When Zn3MgSe2Te2 (#156) (biaxial ε∥ = +0.8%, (0001) plane) is calculated with DFT-PBEsol, the strain along the (0001) plane normal is -0.509 %.

When Co3Cu2 (P3m1) (+2% biaxial strain in the (0001) plane) is calculated with DFT-PBE, the strain along the (0001) plane normal is -1.250 %.